Within DFT-PBE, the MoN (11-20) surface (space group P6_3/mmc) (film thickness 4.3 Å) is found to have a work function φ of 4.1 eV. In experiments on MoN (phase not stated), the work function is 5.33 eV (capacitor top electrode material).
the CrB-type NiB (001) surface (film thickness 8.9 Å) was studied in DFT-PBEsol, where its work function φ equals 5.3 eV.
Within PBE+D3(BJ), an atomically thin sheet of SnHfS2Se2 (space group P2/m) (4-layer slab) is found to have a work function φ of 5.9 eV.
A neutral Sb vacancy (next to 1 Se and 5 Te) in a sheet of Sb4SeTe5 (20-atom cell) was studied in r²SCAN+D4 (remark: doubtful), where its work function φ equals 5.3 eV.
Within DFT-PBEsol, the Sn4Cu3Co (10-10) surface (space group P-3m1) (film thickness 10.4 Å) is found to have a work function φ of 4.3 eV.
Within DFT (r2SCAN), the hexagonal close-packed Pd (10-10) surface (film thickness 14.1 Å) is found to have a work function φ of 5.2 eV. In the lab, Pd (fcc, Fm-3m) shows a work function of 4.97 eV (photoelectric).
the Al2ZrSrGe2 (010) surface (space group Imm2) (film thickness 8.5 Å) was studied in DFT-PBE, where its work function φ equals 3.5 eV.
A neutral selenium-on-sulfur antisite defect (Se_S) in a sheet of NbTaS2Se2 (36-atom supercell) was studied in DFT-PBEsol, where its work function φ equals 5.0 eV.